{"compound": "trigonal CaHfMoO6", "space_group": "P312", "method": "PBEsol", "remark": "doubtful", "orientationally averaged effective hole mass (harmonic average) [m0]": 3.720}
{"compound": "trigonal PbBrI", "space_group": "P3m1", "system": "+1.6% biaxial strain in the (0001) plane", "method": "r2SCAN+rVV10", "cell volume per atom [Å^3/atom]": 39.0}